{"formula": "α-quartz SiO2(0001) with 9.7 geminal silanols per nm²", "case": "recoil ejection of OH from the surface, kick along the outward normal to the group OH as a whole, which has 1 O-Si bond to the surface and whose O lies 0.01 Å below the highest atom, 1.44 nm² cell at 0 K, one trajectory after a recoil of 8.136 eV", "xc": "r2SCAN molecular dynamics", "greatest force pulling the OH back [eV/Å]": 4.21, "rise of the OH at the greatest force [Å]": 0.71, "angle of its flight from the normal (as the OH comes clear) [degrees]": 33, "kinetic energy of its lateral motion (as the OH comes clear) [eV]": 0.30, "kinetic energy of its rotation and vibration (as the OH comes clear) [eV]": 0.00, "kinetic energy of the slab (as the OH comes clear) [eV]": 0.46}